r2SCAN gives H at the coincidence interface of Mo(110) with Ta-terminated WC-type TaN(0001) (one solute atom per 1.05 nm², matched at 15:14 surface cells, rotated by 0.4°, TaN strained by 1.4% and -0.7%) (remark: not checked against measurements; an idealized interface, with no sites tried inside the TaN; the host has moments that may be an artifact) a free-surface segregation energy from an interstitial site in bulk Mo (negative if bound) (solute on the TaN fracture surface) of -2.08 eV.

r2SCAN gives B at a Σ17(530)[001] STGB of bcc Mo (one solute per 0.87 nm² of boundary area) (remark: not checked against measurements) a free-surface segregation energy from an interstitial site in bulk Mo (negative if bound) (solute at its most stable site on either fracture surface) of -3.06 eV.

r2SCAN predicts that B at the coincidence interface of Mo(110) with N-terminated wurtzite AlN(000-1) (one solute atom per 0.84 nm², matched at 6:5 surface cells, rotated by 19.5°, AlN strained by 1.4% and -0.6%) (remark: not checked against measurements; an idealized interface, with no sites tried inside the AlN) has a free-surface segregation energy from an interstitial site in bulk Mo (negative if bound) (solute on the Mo fracture surface) of -1.73 eV.

r2SCAN gives O at the Mo(110)/TiN(111) coincidence interface with Ti-terminated TiN (one solute atom per 0.98 nm², with TiN strained 0.2% and -2.7% to fit a 14:13 surface-cell match at 0.8° rotation) (remark: not checked against measurements; an idealized interface, with no sites tried inside the TiN) a free-surface segregation energy from an interstitial site in bulk Mo (negative if bound) (solute on the Mo fracture surface) of -4.16 eV.